Relaxed structures from a DFT study of Ca on Hf's site next to Zr on Hf's site in HfO2 (P21/c)

They can include metastable forms, forms that only their symmetry keeps from distorting, and reference structures, such as a clean host or a free molecule. Many lattices were held, and may come from another functional. Learned potentials proposed many of the starting structures, and made any amorphous part.

A supercell with the defect (1 Ca, 46 Hf, 96 O and 1 Zr atoms, charge -2), relaxed in r2SCAN:
144
Lattice="-4.2489 10.3633 -5.2169 4.2489 10.3633 5.2169 11.0918 -5.1816 -5.2374" pbc="T T T"
Ca 7.721 5.346 -8.941
O 6.043 6.589 -7.856
O 6.542 3.744 -7.691
O 6.689 9.053 -7.738
O 8.477 0.869 -7.044
O 3.329 6.02 -7.014
O 8.476 11.249 -7.034
O 8.518 6.075 -6.887
Hf 5.1 4.976 -6.765
Hf 5.094 10.133 -6.762
Hf 7.287 2.365 -6.326
Hf 2.191 7.547 -6.313
Hf 7.296 7.531 -6.327
O 8.994 -1.694 -6.035
O 9.011 3.438 -6.034
O 3.906 3.459 -6.031
O -1.2 8.631 -6.037
O 3.915 8.626 -6.04
O 9.019 8.66 -6.034
O 10.762 -3.852 -5.443
O 5.728 1.255 -5.345
O 10.845 1.267 -5.35
O 0.641 6.411 -5.343
O 5.725 6.426 -5.299
O 10.868 6.45 -5.329
O 0.635 11.6 -5.342
O 5.72 11.617 -5.346
O 10.837 11.586 -5.346
O 6.228 3.926 -5.105
O 1.12 9.097 -5.119
O 6.216 9.113 -5.121
O -2.171 12.226 -4.45
O 8.04 1.717 -4.41
O 2.929 6.918 -4.406
O 8.014 6.948 -4.368
O 2.929 12.089 -4.416
O 8.032 12.083 -4.428
Hf 9.76 2.809 -4.154
Hf 9.762 7.984 -4.15
Hf 9.76 13.173 -4.156
Hf 9.797 -2.41 -4.141
Hf 4.659 2.815 -4.144
Hf -0.443 7.983 -4.125
Hf 4.66 7.988 -4.142
Zr -0.484 13.169 -4.144
Hf 4.648 13.164 -4.145
Hf 6.88 0.207 -3.702
Hf 11.98 0.227 -3.717
Hf 1.761 5.394 -3.698
Hf 6.867 5.403 -3.704
Hf 11.979 5.402 -3.716
Hf 1.752 10.566 -3.691
Hf 6.87 10.577 -3.714
Hf 11.984 10.575 -3.724
Hf 6.867 15.762 -3.708
O 8.596 -0.88 -3.426
O 3.495 4.336 -3.443
O 8.59 4.324 -3.437
O -1.479 9.454 -3.365
O 3.502 9.513 -3.436
O 8.592 9.502 -3.431
O 3.477 14.678 -3.434
O 8.569 14.684 -3.442
O 10.406 11.646 -2.755
O 5.306 1.333 -2.733
O 10.403 1.337 -2.74
O 0.189 6.511 -2.719
O 5.301 6.528 -2.715
O 10.397 6.508 -2.736
O 0.215 11.696 -2.704
O 5.31 11.699 -2.737
O 5.287 16.882 -2.736
O 5.793 -1.341 -2.507
O 5.795 3.846 -2.51
O 10.891 3.847 -2.519
O 0.677 3.854 -2.502
O 0.795 9.019 -2.482
O 5.802 9.028 -2.509
O 10.901 9.011 -2.516
O 0.689 14.23 -2.478
O 5.782 14.205 -2.508
O 2.503 0.858 -1.806
O 7.613 0.853 -1.804
O 7.6 6.03 -1.789
O 2.509 6.059 -1.808
O 12.71 6.057 -1.831
O 2.529 11.247 -1.809
O 7.613 11.225 -1.808
O 2.504 16.404 -1.806
Hf 4.219 -0.225 -1.526
Hf -0.896 4.961 -1.516
Hf 4.237 4.976 -1.531
Hf 9.332 4.966 -1.536
Hf -0.916 10.144 -1.53
Hf 9.34 10.146 -1.544
Hf 4.231 10.152 -1.536
Hf -0.897 15.329 -1.518
Hf 4.218 15.327 -1.531
Hf 1.329 2.371 -1.072
Hf 6.435 2.369 -1.096
Hf 11.537 2.378 -1.105
Hf 1.334 7.564 -1.089
Hf 6.437 7.557 -1.091
Hf 11.556 7.557 -1.099
Hf 1.325 12.735 -1.086
Hf 6.448 12.744 -1.096
Hf 1.306 17.933 -1.086
O 3.068 3.482 -0.872
O 8.163 3.443 -0.833
O 13.193 3.502 -0.821
O 3.067 8.644 -0.811
O 8.162 8.63 -0.827
O 3.053 13.821 -0.81
O 4.865 6.445 -0.107
O 9.973 6.44 -0.128
O 4.881 11.619 -0.13
O 0.158 19.365 -0.004
O 5.388 3.942 0.089
O 10.452 3.93 0.1
O 0.24 3.952 0.105
O 0.238 9.109 0.114
O 5.375 9.111 0.095
O 10.466 9.112 0.099
O 0.256 14.276 0.118
O 5.367 14.278 0.11
O 2.069 6.926 0.812
O 7.177 6.911 0.807
O 12.278 6.914 0.799
O 2.088 12.073 0.801
O 7.187 12.092 0.804
O 2.068 17.259 0.798
Hf 3.795 8 1.085
Hf 8.904 7.988 1.075
Hf 3.799 13.168 1.086
Hf 6 5.398 1.526
Hf 6.009 10.581 1.511
O 2.638 4.381 1.786
O 2.607 9.495 1.8
O 7.738 9.5 1.785
O 2.613 14.664 1.804
O 4.439 6.535 2.502
O 4.449 11.691 2.463
O 4.942 9.041 2.683
Hf 3.358 10.15 3.702
